Simulation summary

According to HSE, LiBeSb (space group P63mc) has a calculated minimum direct band gap of 1.75 eV. At the HSE level, N35 P13 Sr24 (space group Cm) shows an atomic volume of 14.7 Å^3/atom. According to r²SCAN+rVV10, montroseite VO(OH) has a formation energy from the elements of -2.11 eV atom⁻¹. At the r²SCAN level, Li3Cu2O4 (space group C2/m) shows a D_calc of 4.04 g cm⁻³, an E_compound − E_competing phases of 5 meV atom⁻¹, a cohesion energy of 4.08 eV atom⁻¹ and a total density of states (TDOS) at E_F of 0.26 per eV per atom. According to r²SCAN+rVV10, N2 Na2 Si1 (space group Ibam) has an atomic volume of 12.3 Å^3/atom. At the r²SCAN level, Eu1 Si3 (space group I-4m2) shows a maximum local magnetic moment of 6.74 Bohr magnetons, a J_s of 0.00 T, an abs(P(E_F)) of 0.0 % and an energy of the lowest non-ferromagnetic order relative to the ferromagnetic state of -1 meV per magnetic atom. According to r²SCAN, Ga2 Ni1 V5 (space group P-4m2) has a net spin moment of 0.00 μ_B/atom. As measured, Au1 Cs1 (CsCl type, Pm-3m) has a density of 7.065 g/cm³. At the HSEsol level, Au1 Cs1 (space group Cmcm) shows a calculated minimum direct band gap of 0.20 eV and a D_calc of 7.05 g cm⁻³. According to HSEsol, As2 Be1 Na2 (space group P-421m) has a calculated energy gap of 1.12 eV. At the r²SCAN level, Hg7 Mn1 O2 (space group C2/m) shows a D_calc of 12.08 g cm⁻³, a cohesion energy of 1.78 eV atom⁻¹ and a total density of states (TDOS) at E_F of 0.30 per eV per atom. According to PBEsol+DMFT at 600 K, Li6Mn2O5 (space group Immm) (double counting: following, kelvin: 600) has a DMFT magnetic-ion character of the band-edge states (lesser of the two edge values, 0 if there is no gap or a broad band defines it) of 0.0 %. According to r²SCAN, N6 Zn1 (space group C2) has a D_calc of 2.52 g cm⁻³, an E_compound − E_competing phases of 415 meV atom⁻¹ and a cohesion energy of 3.92 eV atom⁻¹.